Calculated properties

Crystal & Space group & Case & Theory & Remark & Result \\
\hline
Zn$_{2}$HgMgS$_{4}$ & R3m, #160 & (11$\bar{2}$0) face, 9.8 Å thin film & hybrid DFT (HSE06) & - & VBM depth below vacuum 6.34 eV \\
Sn$_{3}$Ge$_{2}$SiN$_{8}$ & Cm, #8 & neutral Si$_{\mathrm{Sn}}$ (4-fold site), vs. pure elements, 28 atoms/cell & DFT (r2SCAN) & - & E$_{form}$ -1.73 eV \\
Cr$_{2}$TiO$_{6}$ & P$\bar{3}$1m, #162 & - & EV93 & - & near-Fermi-level density of states (DOS, window half-width ≈ 0.4 eV) 0.445 states/eV per atom; spin polarization around the Fermi energy 100 %; largest on-site spin moment 2.051 μ_B \\
BaPt2Al2 & I4/mmm & (101) surface, 8.0 Å film & DFT (r2SCAN) & - & WF 4.05 eV \\
GaLiI$_{4}$ & I$\bar{4}$, #82 & Pb$_{\mathrm{Ga}}$, 1 out of 5 & hybrid DFT (HSE06) & - & unit-cell parameter a 6.825 Å; cell parameter along the c axis 11.52 Å; average nearest-neighbor distance at the 4-coordinate dopant site 2.940 Å; lattice volume change on a per-atom basis 4.155 % \\
Pb6SnSSe6 & Cm & neutral Pb vacancy (site 3 of 6), 42-atom cell, from the pure elements & r2SCAN+rVV10 & doubtful: it includes the strain energy of another functional's geometry & E$_{form}$ 2.19 eV \\
PdRb$_{2}$Br$_{2}$ClI & Amm2, #38 & - & PET-MAD-S 1.6+D3(BJ) (machine-learned potential) & - & incompressibility 13 GPa \\
Nb$_{2}$Ta$_{2}$Hf & R$\bar{3}$m, #166 & - & DFT (PBEsol) & - & near-Fermi-level density of states (DOS, window half-width ≈ 0.2 eV) 1.377 states/eV per atom; shear modulus (VRH average) 53.12 GPa; aggregate Young's modulus Y (VRH) 144.5 GPa; single-crystal elastic constant C11 245.3 GPa; single-crystal elastic constant C12 141.7 GPa; single-crystal elastic constant C13 128.5 GPa \\